Calculated properties

## ordered W₀.₅Mo₀.₅O₃ (space group P2₁/m, No. 11), P21/m order with 33% unlike pairs
DFT-LDA results
remark: doubtful: it includes the strain energy of another functional's geometry
E_rel (reference: P21/m ordering, 0% unlike pairs): -0.369 meV per atom